Calculations on missing O atom with 2 F atoms added, near the boundary of amorphous SiO2 on amorphous InGaZnO4 (3.1 Å deep in a-InGaZnO4, measured from interface 2) with HSE (remark: one site in one model; a lower structure may be missing; not checked against measurements) yield an energy released on binding 2 free F atoms, for EF = E_VBM of amorphous InGaZnO4 of 4.33 eV and a binding energy of 2 F relative to free atoms (positive = bound), with the Fermi level at midgap of amorphous InGaZnO4 of 6.96 eV.

Calculations on missing O atom with 2 F atoms added, near the boundary of amorphous Al2O3 on amorphous InGaZn4O7 (2.2 Å deep in a-InGaZn4O7, measured from interface 1) with HSE (remark: one site in one model; a lower structure may be missing; not checked against measurements) yield an energy released on binding 2 free F atoms, for EF = E_VBM of amorphous InGaZn4O7 of 5.17 eV and a binding energy of 2 F relative to free atoms (positive = bound), with the Fermi level at midgap of amorphous InGaZn4O7 of 7.64 eV.

With r²SCAN, we obtain for missing O atom with 2 F atoms added, near the boundary of amorphous Al2O3 on amorphous InGaZnO4 (6.4 Å deep in a-InGaZnO4, measured from interface 1) (remark: one site in one model; the defect moves or rebonds away from this site; a lower structure may be missing; not checked against measurements) an energy released on binding 2 free F atoms, for EF = E_VBM of amorphous InGaZnO4 of 5.01 eV, a binding energy of 2 F relative to free atoms (positive = bound), with the Fermi level at midgap of amorphous InGaZnO4 of 6.52 eV and a −ΔE for the capture of 2 free F atoms, EF at the CBM of a-InGaZnO4 of 8.03 eV.